Q: What does the relaxation of a second structure type (r2SCAN) give for MgGeSb2 (I-42d)?
A: The calculated functional's gap in the α-NaFeO2-type form is 0.00 eV.